Computed values

MVS predicts that PSCl (space group #156) has a conduction-band effective mass of 1.08 m₀. optB86b-vdW predicts that YAlIn2N4 (space group P-42m) has a conduction-band effective mass of 0.18 m₀. SCAN+rVV10 predicts that Ba₃STe₂ (space group #139) (remark: doubtful) has a conduction-band effective mass of 0.39 m₀. vdW-DF3-opt1 gives InBPSb (space group #160) a conduction-band effective mass of 0.31 m₀. WC gives ordered Cd₀.₈Hg₀.₂Te (space group #160) a conduction-band effective mass of 0.04 m₀. PBEsol+U gives BeMg₄Se₂Te₃ (space group #44) a conduction-band effective mass of 0.19 m₀. HSE gives B₅P₃Sb₂ (space group #160) a conduction-band effective mass of 0.33 m₀. SCAN gives Al2CS (space group P-4m2) a conduction-band effective mass of 0.27 m₀.